At the rVV10 level, fcc Ar (space group Fm-3m) (at 4.5 GPa) shows an electron effective mass of 0.46 m_e. As measured, Ar (solid, Fm-3m) at ambient pressure has an electron mass of 0.5 m_e (from Wannier series of Xe impurity, impurity exciton spectra).
At the PBEsol level, MgS2 (space group Pa-3) shows an electron effective mass of 0.70 m_e.
According to PBEsol, Al3 B4 N7 (space group R3m) (+1% uniaxial strain along [11-20], other dimensions held) (remark: doubtful) has an electron effective mass of 0.42 m_e.
According to r2SCAN, cotunnite HfO2 (space group Pnma) (+1.5% biaxial strain in the (001) plane) has an electron effective mass of 0.91 m_e.
At the HSE06 level, chalcopyrite silver gallium selenide (+1.5% shear strain between [110] and [001]) shows an electron effective mass of 0.12 m_e.
According to revTPSS, F1 Na3 Te1 (space group Pm-3m) (+1.5% biaxial strain in the (001) plane, other dimensions held) has an electron effective mass of 0.24 m_e.
At the r2SCAN+D3(BJ) level, Bi3 S2 Sb1 Te4 (space group R3m) shows an electron effective mass of 0.18 m_e.
According to mBJ, Ag2 Hf1 O6 W1 (space group Fm-3m) (remark: doubtful) has an electron effective mass of 0.61 m_e.
At the HSE06 level, MgIn2CdCl6 (space group R3) shows an electron effective mass of 0.45 m_e.
According to r2SCAN+D3(BJ), Al1 In1 Se3 (space group R3m) has an electron effective mass of 0.15 m_e.
According to rVV10, C₆H₈N₂O₂ (space group P2₁/c) (at 4 GPa) has an electron effective mass of 2.21 m_e.
At the WC level, PtN2 (space group Pa-3) (+0.8% biaxial strain in the (001) plane) (remark: doubtful) shows an electron effective mass of 0.69 m_e.